According to r2SCAN ΔSCF on r2SCAN+rVV10 geometries, a surface Mo atom (bonded to H and 10 Mo, and to C of the adsorbate; level with the adsorbate-free surface's top heavy atom) beside the adsorbed product of the step ZnEt* → Zn* + Et* (earlier: ZnEt2 dissociates at its bond to Et) on pristine Mo(110) (coverage 0.89 per nm²) (remark: its lab check passed, but had no case like this; the product may have lower forms) has a Mo 3d5/2 BE (vs. EF, one-point calibration to experiment) of 227.76 eV, a Mo 3d5/2 relative binding energy (substrate line set to zero) of -0.14 eV, an initial-state component of the Mo 3d5/2 binding energy shift with respect to the substrate line of 0.01 eV and a final-state (screening) contribution to the Mo 3d5/2 binding energy shift from the substrate line of -0.15 eV.